Ir(111), with a quarter layer of O in fcc hollows (2×2), Cl atom (in a molecule with no bond to the surface; bonded to 2 F) of intact adsorbed ClF3, coverage 0.98 per nm²
functional: PBEsol ΔSCF on r2SCAN+rVV10 geometries
remark: not checked against measurements; partly dissociated, with a bond stretched by over 18%; at best metastable, as a reacted form is lower; a charge-transfer final state, so the main line may lie higher
Cl 2p3/2 binding energy shift relative to Cl bonded to 3 F in gas-phase ClF3, with the work function of the adsorbate-free surface added: -5.78 eV

wurtzite CoO(0001) with 5.7 bridging OH per nm² (a model of cobalt's native oxide), reaction [C6H5N]H* + Hf(NMe2)4 → [C6H5N]Hf(NMe2)3* + HNMe2 (Hf(NMe2)4 = tetrakis(dimethylamido)hafnium) at a full inhibitor layer of aniline (bound by aniline + OH* → C6H6N* + H2O; 3.6 per nm²), 1.40 nm² cell
functional: optB88-vdW//r2SCAN+rVV10
remark: not checked against measurements; this method nearly closes the oxide's gap
transition-state energy relative to the separated reactants: 1.37 eV
activation barrier relative to the adsorbed state: 2.40 eV
reaction energy with the products still adsorbed, referenced to the separated reactants: 1.39 eV
overall energy change of reaction from isolated reactants to isolated products: 1.06 eV

N2* dissociation to 2 N* on Mo(110)
functional: optB88-vdW//rev-vdW-DF2
remark: the same calculation in rev-vdW-DF2 missed its lab check
transition-state energy relative to the adsorbed reactant: 0.56 eV
E_TS relative to the gas-phase reactant: -0.94 eV

2H-WS2 in P63/mmc, no. 194, point defect H_i, 2H polytype, at the measured lattice, charge -1
functional: r2SCAN
mean Bader charge on 2 S atoms at 3.6 Å from the defect centre: -0.70 e
Bader charge on a single S atom at 3.7 Å from the defect centre: -0.68 e
Bader charge on a single W atom at 3.8 Å from the defect centre: 1.35 e
mean Bader charge on 2 W atoms at 4.1 Å from the defect centre: 1.35 e
Bader charge on a single W atom at 4.2 Å from the defect centre: 1.25 e
Bader charge on a single S atom at 4.4 Å from the defect centre: -0.71 e